First-principles data

Formula; Case; Functional; Remark; Result
monoclinic HfO2; N(i), total magnetic moment 0 μB for q = -1 and 1 μB for q = -2; DD-r2SCAN; "a lower electronic state was found; one charge is never the lowest (negative U); one vibration describes it poorly; the host also self-traps holes; such barriers missed their lab check, and real ones can be far lower"; classical capture barrier from the configuration-coordinate curves (hole capture at charge -2) 0.83 eV
(40-41) twin in TaN (WC prototype); -; DFT-r2SCAN; not checked against measurements; work of cleaving the perfect crystal on the boundary's planes 6.21 J/m²
amorphous In-Zn-O with In:Zn = 1:2; "Zn atom (bonded to 4 O; 4.00 Å from the defect) at an O vacancy (charge +2; the missing O was bonded to 3 In and 1 Zn; nearest metals In at 2.3 Å, Zn at 2.5 Å, In at 2.7 Å, In at 3.2 Å and In at 3.3 Å)"; DFT-r2SCAN; "not checked against measurements; a learned potential made the glass; without the cell's charged background, about 0.2 eV higher per unit of positive charge; with the core hole its sign may differ"; "initial-state Zn 1s binding-energy shift (relative to its element's mean in the defect-free film) -0.03 eV; initial-state Zn 1s binding-energy shift (relative to the same atom without the defect) 0.11 eV"
amorphous oxide with a metal composition of In:Ga:Zn = 1:1:2; "O atom (bonded to 1 Ga and 2 Zn; 2.97 Å from the defect) at interstitial H (charge -1; as a hydroxyl; nearest metals Ga at 2.3 Å, Zn at 2.4 Å, Zn at 2.5 Å, Ga at 2.6 Å and In at 2.8 Å)"; LAK on r2SCAN geometries; "such values missed their lab check; a learned potential made the glass; metals trap two of the electrons, and in HSE06 such forms are almost never as stable as charge +1; includes a lasting rearrangement of the glass"; quadrupole coupling C_Q of ¹⁷O 4.69 MHz
reaction Ti(CH3CH(CH3)O)2(NH3)* → Ti(CH3CH(CH3)OH)(CH3CH(CH3)O)(NH2)* on N/Ti-terminated TiN(100); -; r2SCAN+rVV10//rev-vdW-DF2; this method puts whole depositions too far uphill; reaction energy (each species adsorbed separately) 0.77 eV
AlI2 adspecies on the Al termination of CuAl2(001) (theta phase); -; RPBE//rev-vdW-DF2; the same calculation in rev-vdW-DF2 missed its lab check; formation energy (against Al(s), HI(g) and H2(g)) -2.63 eV
Si–Si bond cleavage in the silicon cluster model Si(SiH3)(OH)2-SiH3 by HF with HCl in aqueous solution; 3 extra explicit H2O, [preassociated etchant] = 1 M, associative mechanism; PBE0-D3(BJ)/SMD//B3LYP-D4; "this method missed its lab check; the change with temperature is unreliable"; log10 of the Eyring rate per bond in s⁻¹ (80 °C, 1 mol/L of preassociated etchant) -2.3
aqueous GeH(SiH3)(OH)-SiH3 + HF reaction (Ge–Si cleavage, SiGe cluster model); with 3 extra explicit water molecules and 1 M etchant, via a direct route with no adduct, other than the lowest route identified; ωB97M-V/SMD//B3LYP-D4; "this method missed its lab check; ωB97M-V's barriers for Ge and SiGe are far above those from measured etch rates"; Gibbs energy barrier at 25 °C (largest rise from the reactants or any minimum reached first) 161.1 kJ/mol
bare RuAl(110) surface; "Si atom (bonded to 3 Cl and Si; one of 2 alike) of intact adsorbed Si2Cl6, adsorbate coverage of 1.00 per nm²"; PBEsol ΔSCF on r2SCAN+rVV10 geometries; "its lab check passed, but had no case like this; at best metastable, as a reacted form is lower"; core-level Si 2p3/2 binding energy (from the Fermi level, calibrated to one measured line) 102.52 eV
gas-phase reaction Ge(NMe2)2 → GeH(NMe2) + MeN=CH2; -; ωB97M(2)//PBE0-D3(BJ); not checked against measurements; activation enthalpy at 298 K (one step) 159.4 kJ/mol
pair of neutral Rb and Tl atoms in vacuum; lowest-lying state found, measured from the free-atom dissociation limit; scalar-relativistic r2SCAN; "not checked against measurements; lacks spin-orbit coupling, which matters here"; interaction energy (3 Å apart) -0.250 eV
noncrystalline SiO2 with a surface Si-CH3 concentration of 4.1 per nm²; "reaction BuSH → SBu* + H* (by S-H scission, opening one of the surface's Si-O bonds; BuSH = butanethiol), 1.45 nm² supercell"; optB88-vdW//r2SCAN+rVV10; "not checked against measurements; may include the release of crowding strain; one patch of a glass that a learned potential made; the slab may have a lower form"; reaction energy (from the separated reactants to the adsorbed products) -0.27 eV